According to rev-vdW-DF2, Rh$_{\mathrm{Ge}}^{0}$ in RhPtGe (F-43m, cubic) (24-atom supercell) has a density of states within about 0.4 eV of the Fermi energy of 0.571 states/eV per atom.
At the HSE06 hybrid DFT level, Ge$_{\mathrm{Si}}$ (5-fold site) in La$_{2}$Pt$_{4}$SnSi$_{3}$ (C222, orthorhombic) (site fraction 1/9) shows a ΔE$_{sub}$ of 0.22 eV.
At the WC level, the (0 1 0) facet of HfZr$_{2}$Rh$_{2}$NiAl$_{3}$ (Amm2, orthorhombic) (d$_{slab}$ = 12.1 Å) shows a work function φ of 3.48 eV.
At the HSE06 hybrid DFT level, the (1 0 0) facet of HfRhSi (Pnma, orthorhombic) (d$_{slab}$ = 12.9 Å) (remark: doubtful: it includes the strain energy of another functional's geometry) shows a surface formation energy of 2.66 J/m^2.
According to DFT (PBEsol), the (0 0 1) facet of BaPtAl$_{2}$ (Cmcm, orthorhombic) (d$_{slab}$ = 14.6 Å) has a density of states within about 0.2 eV of the Fermi energy of 0.680 states/eV per atom.
At the r2SCAN meta-GGA level, V$_{\mathrm{O}}^{0}$ (site 3 of 6) in CsP$_{2}$H$_{3}$O$_{6}$ (P-1, triclinic) (24-atom supercell) shows a computed widest band gap in the vicinity of the Fermi level of 4.524 eV and a computed electronic gap between occupied and empty levels of 4.524 eV.
According to WC, V$_{\mathrm{Ba}}^{0}$ in BaAgAl$_{3}$ (I4mm, tetragonal) (25-atom supercell) has a density of states within about 0.4 eV of the Fermi energy of 0.466 states/eV per atom.
According to HSE06 hybrid DFT, V$_{\mathrm{K}}^{0}$ in KTlSe$_{2}$ (I4/mcm, tetragonal) (32-atom cell, μ$_{i}$ = μ$_{i}$(pure element)) (remark: doubtful: it includes the strain energy of another functional's geometry) has an E$_{f}$ of 3.55 eV.
At the rVV10 level, Ta substituting for Nb (site 2 of 2) in SnNb2MoS8 (P3m1) (1 in 6) (remark: doubtful) shows a total magnetic moment per cell of 1.824 Bohr magnetons.
At the HSE06+D3(BJ) level, a two-dimensional structure of Hf$_{2}$VSnSe$_{8}$ (P2/m, monoclinic) (1-layer slab) (remark: not the ground state; doubtful: it includes the strain energy of another functional's geometry) shows an enthalpy of formation of -0.88 eV per atom.
At the rVV10 level, a neutral S vacancy (site 4 of 6) in Ta3WS6Te2 (P1) (24-atom cell) shows a density of states within about 0.4 eV of the Fermi energy of 0.516 states/eV per atom.
According to mBEEF, Nb$_{2}$W$_{5}$C$_{2}$N$_{5}$ (P-6m2, hexagonal) has a density of states within about 0.4 eV of the Fermi energy of 0.336 states/eV per atom.
At the DFT (PBEsol) level, the (1 0 1) facet of ZrNb$_{2}$N (P4/nmm, tetragonal) (d$_{slab}$ = 9.4 Å) shows a work function φ of 3.82 eV.
According to DFT (PBEsol), the (1 1 0) facet of TiRu$_{3}$RhAl$_{3}$ (P4mm, tetragonal) (d$_{slab}$ = 10.6 Å) has a work function φ of 4.74 eV.
At the HSE06+D3(BJ) level, ZrTaSe2Te2 (P-3m1) shows an enthalpy of formation of -0.98 eV per atom.
At the GAM level, the (0 0 1) facet of TiGe (Cmcm, orthorhombic) (d$_{slab}$ = 16.5 Å) shows a work function φ of 3.73 eV.
According to r²SCAN+D3(BJ), Ca2LaRuO6 (No. 7) (remark: not the ground state) has a maximum spin magnetic moment on a single atom of 1.796 Bohr magnetons.
According to HSE06 hybrid DFT, the (10-10) facet of Mg$_{2}$RuGa (P6$_{3}$/mmc, hexagonal) (d$_{slab}$ = 11.2 Å) (remark: doubtful: it includes the strain energy of another functional's geometry) has a surface formation energy of 1.55 J/m^2.
At the DFT (PBEsol) level, P$_{\mathrm{As}}$ in BaIr$_{2}$BAs (I4mm, tetragonal) (site fraction 1/5) shows a density of states within about 0.4 eV of the Fermi energy of 0.314 states/eV per atom.
At the PET-OMat-S (machine-learned potential) level, Sc$_{3}$BiSe$_{6}$ (P2$_{1}$/m, monoclinic) shows a bulk elastic modulus of 54 GPa.
According to r²SCAN0, Ge$_{\mathrm{Cd}}$ in stannite Cu$_{2}$CdSiTe$_{4}$ (site fraction 1/4) (remark: doubtful: the k-mesh, or the interpolation on it, may be too coarse) has a computed widest band gap in the vicinity of the Fermi level of 0.901 eV and a computed electronic gap between occupied and empty levels of 0.901 eV.
According to TASK, MgCdZnSe$_{3}$ (Cm, monoclinic) has a computed widest band gap in the vicinity of the Fermi level of 3.014 eV and a computed electronic gap between occupied and empty levels of 3.014 eV.
At the N12 level, Nb3Al2C (P4132) shows a computed electronic gap between occupied and empty levels of 0.000 eV.
At the PBEsol+DMFT level, Zr$_{\mathrm{Hf}}$ in MgZn2-type HfMn$_{2}$ (site fraction 1/12) shows a highest long-lived on-site d-electron moment in the paramagnetic (PM) phase of 1.879 Bohr magnetons and a largest equal-time local magnetic moment of any d shell of 2.749 Bohr magnetons.